Calculated properties

* a-InGaO (In:Ga = 1:1), 14 O atoms (those within 4 Å of the defect) at an O vacancy (charge +2; the missing O was bonded to 3 In; nearest metals In at 2.7 Å, In at 2.7 Å, Ga at 2.8 Å, In at 2.9 Å and In at 3.2 Å): DFT-r2SCAN (remark: not checked against measurements; a learned potential made the glass; without the cell's charged background, about 0.2 eV higher per unit of positive charge) mean initial-state O 1s binding-energy shift (relative to the same atoms without the defect) 0.18 eV
* amorphous In-Ga-Zn oxide (In:Ga:Zn = 2:1:3), 90 O atoms, defect-free, quenched sample 5: DFT-r2SCAN (remark: not checked against measurements; a learned potential made the glass) mean initial-state O 1s binding-energy shift (of the 3 bonded to 2 Ga and 1 Zn, relative to the mean of all) 0.07 eV, mean initial-state O 1s binding-energy shift (of the 9 bonded to 1 Ga and 3 Zn, relative to the mean of all) 0.29 eV, mean initial-state O 1s binding-energy shift (of the 4 bonded to 2 In and 1 Ga, relative to the mean of all) -0.21 eV, mean initial-state O 1s binding-energy shift (of the 8 bonded to 2 In, 1 Ga and 1 Zn, relative to the mean of all) 0.31 eV, mean initial-state O 1s binding-energy shift (of the 3 bonded to 2 In and 1 Zn, relative to the mean of all) -0.28 eV, mean initial-state O 1s binding-energy shift (of the 12 bonded to 2 In and 2 Zn, relative to the mean of all) -0.09 eV
* a-GaZnO (Ga:Zn = 5:1), 12 O atoms (those within 4 Å of the defect) at an O vacancy holding one H (charge +1; as H on metal; the missing O was bonded to 2 Ga and 1 Zn; nearest metals Ga at 2.0 Å, Ga at 2.0 Å, Zn at 2.6 Å, Ga at 3.1 Å and Ga at 3.3 Å): DFT-r2SCAN (remark: not checked against measurements; a learned potential made the glass; without the cell's charged background, about 0.2 eV higher per unit of positive charge) mean initial-state O 1s binding-energy shift (relative to the same atoms without the defect) 0.17 eV
* a-InZnO (In:Zn = 1:5), 10 O atoms (those within 4 Å of the defect) at an O vacancy (charge +2; the missing O was bonded to 4 Zn; nearest metals Zn at 2.2 Å, Zn at 2.2 Å, Zn at 2.3 Å, Zn at 2.6 Å and In at 2.9 Å): DFT-r2SCAN (remark: not checked against measurements; a learned potential made the glass; without the cell's charged background, about 0.2 eV higher per unit of positive charge) mean initial-state O 1s binding-energy shift (relative to the same atoms without the defect) 0.05 eV
* amorphous phase of In-Ga-Zn-O with 2:3:1 cation stoichiometry, 16 O atoms (those within 4 Å of the defect) at an O vacancy holding one H (charge -1; as H on metal; the missing O was bonded to 1 In, 2 Ga and 1 Zn; nearest metals In at 1.6 Å, Ga at 2.0 Å, Ga at 2.1 Å, Zn at 2.7 Å and Ga at 3.5 Å): DFT-r2SCAN (remark: not checked against measurements; a learned potential made the glass; it may ionize in a larger cell; metals trap two of the electrons, and in HSE06 such forms are almost never as stable as charge +1; without the cell's charged background, about 0.2 eV higher per unit of positive charge) mean initial-state O 1s binding-energy shift (relative to the same atoms without the defect) -0.11 eV
* amorphous phase of In-Ga-Zn-O with 5:1:6 cation stoichiometry, 12 non-hydroxyl O atoms (those within 4 Å of the defect) at interstitial H (charge +1; as a hydroxyl; nearest metals Zn at 2.2 Å, In at 2.5 Å, Zn at 2.5 Å, In at 2.5 Å and In at 2.6 Å): DFT-r2SCAN (remark: not checked against measurements; a learned potential made the glass; without the cell's charged background, about 0.2 eV higher per unit of positive charge) mean initial-state O 1s binding-energy shift (relative to the same atoms without the defect) 0.17 eV
* amorphous In-Ga-Zn oxide (In:Ga:Zn = 1:2:1), 11 O atoms (those within 4 Å of the defect) at interstitial H (charge -1; as H on metal; nearest metals Ga at 1.6 Å, In at 2.1 Å, Zn at 2.9 Å, Zn at 3.4 Å and Zn at 3.4 Å): DFT-r2SCAN (remark: not checked against measurements; a learned potential made the glass; usually not the lowest form at this charge; includes a lasting rearrangement of the glass; without the cell's charged background, about 0.2 eV higher per unit of positive charge) mean initial-state O 1s binding-energy shift (relative to the same atoms without the defect) -0.10 eV
* a-GaZnO (Ga:Zn = 1:5), 12 O atoms (those within 4 Å of the defect) at an O vacancy (charge +2; the missing O was bonded to 4 Zn; nearest metals Zn at 1.9 Å, Zn at 2.0 Å, Zn at 2.3 Å, Zn at 2.4 Å and Ga at 2.9 Å): DFT-r2SCAN (remark: not checked against measurements; a learned potential made the glass; without the cell's charged background, about 0.2 eV higher per unit of positive charge) mean initial-state O 1s binding-energy shift (relative to the same atoms without the defect) 0.13 eV